Calculated properties

Task: estimate the r²SCAN+rVV10 result for Al₃Ca₃N₅ (P1̄, triclinic).
Answer: magnetic moment 0.00 μB per atom

Q: What does r²SCAN+rVV10 give for delafossite AgLuO₂ (R3̄m, rhombohedral)?
A: The magnetic moment is 0.00 μB per atom.

Task: estimate the r²SCAN+D4 result for CdAs₂ (cadmium diarsenide) (I4₁22, tetragonal).
Answer: magnetic moment 0.00 μB per atom

Task: estimate the r²SCAN result for Ni2Se (P4/nmm).
Answer: magnetic moment 0.00 μB per atom

Q: What does r²SCAN give for scheelite-type lutetium vanadate (I4₁/a, tetragonal)?
A: The magnetic moment is 0.00 μB per atom.

Q: What does r²SCAN give for Pt₂Sm₂O₇ pyrochlore (remark: 4f moments left out)?
A: The magnetic moment is 0.00 μB per atom.

Task: estimate the r²SCAN+U result for V₄Mn₅O₁₂ (C2/c, monoclinic) (remark: the magnetic order is undecided).
Answer: magnetic moment 0.00 μB per atom

Q: What does r²SCAN give for Mg₂GeO₄ (magnesium orthogermanate) (Imma, orthorhombic)?
A: The magnetic moment is 0.00 μB per atom.

Task: estimate the r²SCAN+rVV10 result for CsPO₂S (P1̄, triclinic).
Answer: magnetic moment 0.00 μB per atom

Q: What does PBEsol give for Sc₆SbSe₅ (C2/m, monoclinic)?
A: The magnetic moment is 0.00 μB per atom.

Q: What does r²SCAN give for Sn₃Hf₅ (P6₃/mcm, hexagonal)?
A: The magnetic moment is 0.00 μB per atom.

Q: What does PBEsol give for HfTaPd6 (P4/mmm)?
A: The magnetic moment is 0.00 μB per atom.